SevenNet-l3i5 (machine-learned potential) gives orthorhombic InGaPSb (Pmm2, orthorhombic) a formation energy of -0.20 eV/atom. PBEsol gives rhombohedral sodium metaniobate (R3c, rhombohedral) a formation energy of -2.56 eV/atom. Measurements on NaNbO3 (Pbcm) find a formation enthalpy of -2.7277 eV/atom (298 K). PBE gives cubic Cs₄SnS₄ (P-43m, cubic) a formation energy of -0.99 eV/atom. r2SCAN gives orthorhombic SiGe (I2₁2₁2₁, orthorhombic) a formation energy of 0.01 eV/atom. MACE-MPA-0 (machine-learned potential) predicts that TiNbSe4 (Cmmm) has a formation energy of -0.81 eV/atom. MACE-MPA-0 (machine-learned potential) gives hexagonal Nb₄TaC₂N₃ (P-6m2, hexagonal) a formation energy of -0.69 eV/atom. LDA predicts that Ruddlesden–Popper Ba₃Sn₂O₇ has a formation energy of -2.73 eV/atom. PW91 gives MoAg (Pm-3m) a formation energy of 0.96 eV/atom.